Calculated properties

monoclinic NiCu5 (#12) was studied in PBEsol, where its electronic density of states near the Fermi level (within about 0.2 eV) equals 0.439 states/eV per atom. Within HSE12s, tetragonal YPt2Cu2 (100) (#139) (thickness t = 3.7 Å) (remark: doubtful) is found to have an electronic density of states near the Fermi level (within about 0.2 eV) of 0.443 states/eV per atom. monoclinic Y2Pt2In3 (100) (#12) (thickness t = 9.5 Å) was studied in r2SCAN, where its electronic density of states near the Fermi level (within about 0.2 eV) equals 0.615 states/eV per atom. An ultrathin sheet of monoclinic NbMo3S4Se4 (#8) (layer count 1) was studied in r2SCAN, where its electronic density of states near the Fermi level (within about 0.2 eV) equals 0.292 states/eV per atom. Within PBEsol, trigonal Zr2TaC2N (11-20) (#156) (thickness t = 4.8 Å) is found to have an electronic density of states near the Fermi level (within about 0.2 eV) of 0.460 states/eV per atom. Within r2SCAN+rVV10, tetragonal Ca6ZnAl (100) (#139) (thickness t = 5.3 Å) (remark: doubtful) is found to have an electronic density of states near the Fermi level (within about 0.2 eV) of 0.821 states/eV per atom. Within r2SCAN, trigonal Hf2Ni4ZnIn (10-10) (#164) (thickness t = 10.8 Å) is found to have an electronic density of states near the Fermi level (within about 0.2 eV) of 0.530 states/eV per atom. Within r2SCAN+SOC, an ultrathin sheet of trigonal TaSeTe (#156) (layer count 2) is found to have an electronic density of states near the Fermi level (within about 0.2 eV) of 0.643 states/eV per atom.